Computed values

Q: What does PBE0 give for GeSb2Se4 (R-3m, #166) (-2.25% uniaxial strain along [0001])?
A: The computed bandgap energy is 0.8 eV.